A substitutional Co impurity at the B site in c-BN (charge 0, spin 1, about Cs symmetry, nucleus: B with 4 N at 1.55 to 1.58 Å, 2.59 Å from the atom with the most spin, mean of 2 alike) was studied in HSE06 (remark: in a test radical the isotropic part was over 25% off the all-electron value), where its smallest-magnitude ¹¹B A-tensor principal component equals 0.59 MHz, its principal ¹¹B hyperfine coupling constant with the second-largest absolute value equals 0.82 MHz, its principal ¹¹B hyperfine coupling constant with the largest absolute value equals 4.50 MHz and its part of the ¹¹B hyperfine constant a_iso due to core-electron spin polarization equals -0.05 MHz.